First-principles data

compound	symmetry	theory	remark	result
tetragonal ZnCu2GeSe4	I-4	DFT-HSE06	-	optical absorption threshold at 10 per micron 2.209 eV; optical reflectivity at a wavelength of 589 nm 27.83 %; optical constant n at 589 nm 3.192; extinction coefficient at 589 nm 0.344; optical constant n at 193 nm 2.479; extinction coefficient at 193 nm 1.545
orthorhombic Ni3Se	Cmcm	DFT-r2SCAN	doubtful: it relaxed to a cell whose proportions differ from the given one's by over 8%	average DOS within approximately ±0.2 eV of the Fermi level 0.965 states/eV per atom